Calculated properties

Q: What does PBE+rVV10L give for a (100)-oriented film of Bi1 K1 Mg1 (slab thickness of about 7 Å, surface indexed in the ordered cell)?
A: The calculated energy gap is 0.33 eV.